scalar-relativistic PBE0 predicts that the silicon–lutetium neutral-atom pair in isolation (head-on impact, CM-frame energies, lowest electronic state obtained) (remark: not checked against measurements) has a minimum approach distance at an energy of 1 eV of 1.901 Å, a minimum approach distance at an energy of 3 eV of 1.773 Å, a minimum approach distance at an energy of 10 eV of 1.553 Å, a minimum approach distance at an energy of 30 eV of 1.307 Å, a minimum approach distance at an energy of 100 eV of 1.036 Å and a minimum approach distance at an energy of 300 eV of 0.786 Å.
scalar-relativistic ωB97M-V gives the cobalt–lanthanum neutral-atom pair in isolation (head-on impact, CM-frame energies, lowest electronic state obtained) (remark: not checked against measurements) a minimum approach distance at an energy of 1 eV of 1.645 Å, a minimum approach distance at an energy of 3 eV of 1.580 Å, a minimum approach distance at an energy of 10 eV of 1.449 Å, a minimum approach distance at an energy of 30 eV of 1.276 Å, a minimum approach distance at an energy of 100 eV of 1.055 Å and a minimum approach distance at an energy of 300 eV of 0.852 Å.
scalar-relativistic MP2 predicts that the arsenic–barium neutral-atom pair in isolation (head-on impact, CM-frame energies, lowest electronic state obtained) (remark: not checked against measurements; less sure, as one determinant describes the pair poorly) has a minimum approach distance at an energy of 10 eV of 1.782 Å and a minimum approach distance at an energy of 30 eV of 1.514 Å.
scalar-relativistic CCSD(T) gives the sodium–osmium neutral-atom pair in isolation (head-on impact, CM-frame energies, lowest electronic state obtained) (remark: not checked against measurements; lacks spin-orbit coupling, which matters here) a minimum approach distance at an energy of 1 eV of 1.979 Å, a minimum approach distance at an energy of 3 eV of 1.811 Å, a minimum approach distance at an energy of 10 eV of 1.539 Å, a minimum approach distance at an energy of 30 eV of 1.273 Å and a minimum approach distance at an energy of 100 eV of 0.998 Å.